| Crystal | System | Theory | Remark | Quadrupole coupling C_Q of ¹⁷O [MHz] |
|---|---|---|---|---|
| amorphous phase of InGaZnO4 (3 K/ps quench) | O atom (bonded to 2 In and 1 Ga; to 1 In, 1 Ga and 1 Zn without the defect; 3.06 Å from the defect) at an O vacancy holding two H (charge +2; as one H on metal and a hydroxyl; the missing O was bonded to 2 In and 1 Zn; nearest metals In at 2.1 Å, Zn at 2.1 Å, In at 2.2 Å, Ga at 2.9 Å and Zn at 3.4 Å) | HSE06 on r2SCAN geometries | such values missed their lab check; a learned potential made the glass | 5.89 |